Calculated properties

1. Cd3HgSe2Te2 [Amm2], Sb substituting for Te, 1 in 8: DFT-r2SCAN substitution energy 1.6 eV
2. Sc2PdGa3 [#194], neutral gallium monovacancy, supercell size: 36 atoms, reference: pure elements: DFT-HSE06 (remark: doubtful: it includes the strain energy of another functional's geometry) defect formation energy 1.5 eV
3. WReSe4, ultrathin sheet: PET-OMat-S (machine-learned potential) energy of formation -0.4 eV/atom
4. Zn3S2Se [P63mc], P substituting for S (site 1 of 2), 1 in 16: DFT-r2SCAN lattice constant a 3.862 Å, lattice constant c 19.15 Å, mean distance from the doped site to its 4 nearest neighbours 2.308 Å, change in volume per atom -0.004 %
5. NiAu3 [#123], (110)-oriented surface, slab thickness = 4.1 Å: PBEsol+SOC work function 5.4 eV
6. Na4NiPtSe4 [Cm]: DFT-PBEsol volume 22 Å³/atom
7. BaAu4Bi [#216], platinum substituting for gold, site fraction 1/16: DFT-PBEsol substitution energy 0.2 eV
8. Ti4Pd3Pt [#42]: EAM (force field) transverse speed of sound in a polycrystal 1.982 km/s, elastic Debye temperature 261.9 K
9. MoCr2 [#194], (10-10)-oriented surface, slab thickness = 4.1 Å: DFT-HSE06 work function 4.6 eV
10. VCr2Mn [F-43m], (110) surface, 8.0 Å film: rMS-RPBEl (remark: doubtful) computed band gap 0.0 eV
11. ordered In0.8Ga0.2P0.8Sb0.2 [#44], (010)-oriented surface, slab thickness = 4.2 Å: DFT-PBEsol electron affinity 4.1 eV
12. Au6CuAl2 [#69], (010)-oriented surface, slab thickness = 11.2 Å: DFT-HSE06 density of states within about 0.2 eV of the Fermi level 0.246 states/eV per atom
13. gallium(II) sulfide [#166], chromium substituting for sulfur, 12.5% Cr doping: r2SCAN+rVV10 net spin moment of the cell 4 μB, largest spin moment on one atom 3.875 μB
14. Mo2S2SeTe [P-6m2]: PBE0-1/3 computed widest gap near the Fermi level 1.685 eV, computed gap between filled and empty levels 1.685 eV
15. Sc4Ge2Sb [I-42d], As substituting for Sb, 1 in 4: r2SCAN+SOC density of states within about 0.4 eV of the Fermi level 0.731 states/eV per atom
16. Cd7SSe2Te4 [#8], indium substituting for cadmium (site 4 of 7), site fraction 1/14: DFT (LDA) (remark: doubtful: it includes the strain energy of another functional's geometry) substitution energy 0.6 eV